An O atom (bonded to 1 In, 1 Ga and 2 Zn; 3.14 Å from the defect) at an O vacancy (charge 0; the missing O was bonded to 1 Ga and 2 Zn; nearest metals Zn at 1.5 Å, Ga at 1.7 Å, Zn at 1.9 Å, Zn at 3.2 Å and Zn at 3.5 Å) in a-InGaZnO₄ cooled at a rate of 3 × 10¹² K/s was studied in HSE06 on r2SCAN geometries (remark: such values missed their lab check; a learned potential made the glass), where its ¹⁷O NMR quadrupolar coupling parameter C_Q equals -3.24 MHz.